Simulation summary

zinc-blende BeS [F-43m] | HSE06 | calculated E$_{gap}$ 4.09 eV; vs experiment: band gap 5.5 eV
rhombohedral Be$_{8}$MgP$_{6}$ [R$\bar{3}$m, rhombohedral] | r2SCAN | theoretical density 2.29 g cm⁻³ | E$_{compound}$ − E$_{competing}$ phases 76 meV per atom | atomisation energy per atom 3.83 eV per atom | density of states at the Fermi level 0.14 per eV per atom
Sc5Ge2 [C2/c] | r2SCAN (remark: the magnetic order is undecided) | maximum atomic magnetic moment μ$_{max}$ 0.30 μB | magnetic polarization J 0.00 T | absolute DOS spin polarization at E$_{F}$ 0.00 % | energy advantage of parallel spin alignment over the best alternative arrangement -3 meV per magnetic atom
monoclinic BiInO$_{3}$ [P2$_{1}$, monoclinic] | r²SCAN+rVV10 | calculated E$_{gap}$ 3.09 eV